Simulation summary

crystal	space group	method	effective mass of holes in the a–b plane [m_e]	c-axis hole effective mass [m_e]
CuFeCl₄	P4̄2c	r²SCAN+U+rVV10	23	16